Calculated properties

Formula  Space group  System  Functional  Remark  Result
Ir8Ru (110)  I4/mmm  17.2 Å film  DFT (PBEsol)  -  surface formation energy 3.25 J m⁻²
Hg3Pd6Mg3LaSr2  F222  -  DFT (r2SCAN)  -  density 8.175 g/cm3; average nearest-neighbor distance 2.811 angstrom; length of lattice vector a 5.932 angstrom; unit cell dimension b 12.55 angstrom; unit-cell edge length c 17.76 angstrom; Sr–neighbour distance averaged over the 8 closest atoms 3.262 angstrom
Fe2ErSi2 (100)  I4/mmm  3.9 Å film  DFT (PBEsol)  -  surface formation energy 2.20 J m⁻²
MoTiSeTe3  P3m1  V(Ti)^{×} center (site 2 of 2), 36-atom cell, from the pure elements  optB88-vdW  doubtful: it includes the strain energy of another functional's geometry  defect formation enthalpy ΔHf 2.84 eV
Pt2Nb  Immm  Cr(Nb) center, 1 in 9  DFT (PBEsol)  -  density of states within about 0.4 eV of the Fermi energy 0.574 states/eV per atom; spin polarization near the Fermi level 0.66 %; maximum local spin moment 1.696 μB
AgTaO3  P4/mbm  -  r²SCAN+rVV10  -  computed electronic band gap 2.13 eV
Cu5Pt7  Pmm2  Co(Pt) center (site 5 of 5), 14.3% Co  MS-PBEl  -  density of states within about 0.4 eV of the Fermi energy 0.637 states/eV per atom; spin polarization near the Fermi level -10.49 %; cell spin magnetic moment 2.463 μB; maximum local spin moment 2.097 μB
HgFeC4N4S4  I-4  Br substituting for S, 1 in 8  DFT (PBEsol)  -  density of states within about 0.4 eV of the Fermi energy 0.203 states/eV per atom; spin polarization near the Fermi level -95.92 %; cell spin magnetic moment 7 μB; maximum local spin moment 2.885 μB
Ti6SiC2N2  C2/m  -  PET-MAD-S 1.6 (machine-learned potential)  -  θD from elastic constants 773.2 K
CdI2-type zirconium ditelluride  -  Ti(Zr) center, 11.1% Ti  r²SCAN+D3(BJ)  -  density of states within about 0.4 eV of the Fermi energy 0.278 states/eV per atom
AuTaHf2 (110)  P4/mmm  7.1 Å film  SG4  doubtful: it includes the strain energy of another functional's geometry  surface formation energy 2.12 J m⁻²
SnSi8C (010)  Cm  7.4 Å film  HISS  doubtful: the k-points may have missed a band edge, or a crossing of bands  computed Eg^dir 0.487 eV
ZnRu2Cr (110)  P4/mmm  4.1 Å film  HISS  -  density of states within about 0.2 eV of the Fermi energy 0.304 states/eV per atom
Sc5PBiAs3  Imm2  -  DFT (PBEsol)  -  volume per atom 20.7 Å^3/atom
Sc2Ni6Si  P-3m1  -  DFT (PBEsol)  -  heat of formation -0.56 eV per atom
ZnNaCsS2  C2/c  -  SCAN  doubtful: it includes the strain energy of another functional's geometry  heat of formation -1.23 eV per atom
Ga6Al2N5P3  Pm  C substituting for P (site 1 of 3), 1 in 6  r²SCAN+rVV10  doubtful  substitution energy 1.47 eV
OsLaRa2O6 (110)  Fm-3m  12.2 Å film  DFT (r2SCAN)  not the ground state  average nearest-neighbor distance 2.167 angstrom; distance between the top and bottom atomic planes of the slab 11.42 angstrom; shortest interatomic contact 1.865 angstrom
FeSrO6I (11-20)  P312  5.2 Å film  HISS  not the ground state  maximum local spin moment 2.276 μB
Ba3RuCu2O9  P-3m1  neutral O vacancy (next to 1 Cu and 1 Ru), 30-atom cell  DFT (r2SCAN)  -  density of states within about 0.4 eV of the Fermi energy 0.337 states/eV per atom; maximum local spin moment 1.309 μB
HfCu2P2  C2/m  -  vdW-DF3-opt2  -  density of states within about 0.4 eV of the Fermi energy 0.160 states/eV per atom
Ni8PtFe3  P2/m  Fe(Ni)^{×} center (site 4 of 5), 24-atom cell  DFT (PBEsol)  -  density of states within about 0.4 eV of the Fermi energy 0.874 states/eV per atom; spin polarization near the Fermi level -54.30 %; cell spin magnetic moment 29.91 μB; maximum local spin moment 2.900 μB
VHf2C3 (10-10)  P-3m1  5.5 Å film  PBEsol+DMFT  -  largest lasting magnetic moment of any d shell in the paramagnetic regime 0.095 μB; maximum short-time (τ = 0) d-shell moment 1.717 μB; quasiparticle mass renormalization 1.093
TaNi3  P63/mmc  Nb substituting for Ta, 1 in 6  optB88-vdW  doubtful: it includes the strain energy of another functional's geometry  substitution energy 0.26 eV